Simulation summary

DFT (r2SCAN) run on ZrTi₂Se₆, two-dimensional crystal finished: E_vac − E_VBM = 5.55 eV
N12-SX run on Ba₂HfS₂Se₂ (100) in I4/mmm, d_slab = 12.3 Å finished: E_vac − E_VBM = 4.73 eV
HISS run on avogadrite (potassium fluoborate), (100) facet, d_slab = 4.3 Å finished: E_vac − E_VBM = 11.44 eV
DFT (r2SCAN) run on Cd3Zn2Te5 in I-4m2, (100) surface, 8.9 Å film finished: E_vac − E_VBM = 5.47 eV